Cd<sub>3</sub>Zr [P4/mmm]
functional: DFT (r2SCAN)
phonon contribution to the basal-plane electrical resistivity at 300 K: 11.16 μΩ-cm
phonon-induced electrical resistivity in the c direction at 300 K: 17.61 μΩ-cm
electron-phonon coupling strength λ: 0.305
electronic mean free path at T = 300 K: 10.91 nm

GeNb<sub>3</sub>Ta<sub>2</sub> [R-3m]
functional: DFT (r2SCAN)
ρλ product along [001]: 12.66 10⁻¹⁶ Ω m²

AlIn<sub>2</sub>N<sub>4</sub>Sc [Cmmm], -3% uniaxial strain along [001], other dimensions held
functional: PET-MAD-S 1.6 (machine-learned potential)
total energy per atom referenced to zero strain: 13.32 meV atom⁻¹
uniaxial tensile stress (negative in compression): -13.19 GPa

I<sub>4</sub>KNaTl<sub>2</sub> [P2/m], +3% uniaxial strain along [100], other dimensions held
functional: DFT-PBEsol
total energy per atom referenced to zero strain: 2.541 meV atom⁻¹
uniaxial tensile stress (negative in compression): 0.661 GPa

AgAl<sub>3</sub>Ti<sub>2</sub> [Cmmm]
functional: PET-OMat-S (machine-learned potential)
B<sub>0</sub>: 104 GPa

CsKSe [R-3m]
functional: r2SCAN+D4
remark: doubtful: it includes the strain energy of another functional's geometry
formation energy per atom: -1.26 eV per atom

BaPtSi<sub>3</sub> [I4mm]
functional: DFT-PBEsol
resistivity ρ at 300 K: 23.6 μΩ-cm

Al<sub>6</sub>NiZn<sub>2</sub> [P-62m]
functional: hybrid DFT (HSE06)
computed energy gap: 0.00 eV